DFT results

According to r2SCAN, Sr2La3NpN6 [C2/m] has an electron effective mass me* at 2° to [101̄] of 0.34 m_e, an electron effective mass me* at 3° to [101] of 0.70 m_e and an electron effective mass me* along the b direction of 3.6 m_e.